Computed values

Rh (Fm-3m), cleavage through a sheet of Ir on Rh sites in the (111) plane, 4.0 Ir per nm² or 1 per 4 primitive cells of the plane, neutral cell, cut between atomic planes 2.19 Å apart / r²SCAN+rVV10 on r²SCAN geometries (remark: not checked against measurements) / change in work of separation per Ir solute atom vs. the undoped crystal, without surface relaxation: 0.17 eV / maximum traction under rigid separation (estimated at the r2SCAN peak-traction opening): 38.5 GPa / relative change in cohesive strength vs. the pure crystal (estimated at the r2SCAN peak-stress separation): 3.7 %